Simulation summary

trigonal CuNiSb$_{2}$ [P-3m1], (11-20) plane strained biaxially by +2%, remaining dimensions unchanged | HSE06 | calculated E$_{gap}$ 0.00 eV